{"formula": "orthorhombic Ti3CuGa2", "sg": "Cmmm", "xc": "r2SCAN", "Drude plasma energy ħΩ_p [eV]": 3.86, "Fermi velocity vF (rms) [×10⁵ m/s]": 4.37, "product of resistivity and mean free path [×10⁻¹⁶ Ω m²]": 15.2, "smallest intraband plasma frequency [eV]": 2.61, "ωp,max [eV]": 4.55, "electrical resistivity times electron mean free path (ρ·λ) for transport along the best axis [×10⁻¹⁶ Ω m²]": 11.2}
{"formula": "monoclinic Y4Bi2AsSe", "sg": "P2/m", "xc": "r2SCAN+rVV10", "Drude plasma energy ħΩ_p [eV]": 3.49, "Fermi velocity vF (rms) [×10⁵ m/s]": 7.07, "product of resistivity and mean free path [×10⁻¹⁶ Ω m²]": 28.8, "smallest intraband plasma frequency [eV]": 3.35, "ωp,max [eV]": 3.58, "electrical resistivity times electron mean free path (ρ·λ) for transport along the best axis [×10⁻¹⁶ Ω m²]": 27.7}
{"formula": "rhombohedral Sc4Zn3Ge", "sg": "R-3m", "xc": "r2SCAN", "Drude plasma energy ħΩ_p [eV]": 3.18, "Fermi velocity vF (rms) [×10⁵ m/s]": 3.14, "product of resistivity and mean free path [×10⁻¹⁶ Ω m²]": 17.2, "smallest intraband plasma frequency [eV]": 3.14, "ωp,max [eV]": 3.20, "electrical resistivity times electron mean free path (ρ·λ) for transport along the best axis [×10⁻¹⁶ Ω m²]": 17.0}
{"formula": "VFeRuAl", "sg": "F-43m", "xc": "r2SCAN", "Drude plasma energy ħΩ_p [eV]": 0.92, "Fermi velocity vF (rms) [×10⁵ m/s]": 2.53, "product of resistivity and mean free path [×10⁻¹⁶ Ω m²]": 154}